Calculated properties

Mn<sub>2</sub>MoSi in Fm-3m; LDA; calculated band-gap energy 0.00 eV